Computed values

Formula; Case; Theory; Remark; Mean cation–N bond length for 3-coordinate N at the surface [Å]; Average net atomic charge (Bader) of surface nitrogen with 3 cation neighbors [e]; Mean cation–N bond length for 4-coordinate N at the surface [Å]; Average net atomic charge (Bader) of surface nitrogen with 4 cation neighbors [e]
a free-standing (10-10) film of 6 cation layers cut from wurtzite (P63mc) GaN; in-plane lattice relaxed, with areas as cut, bare; r2SCAN+rVV10; not checked against measurements; 1.87; -1.54; 1.95; -1.58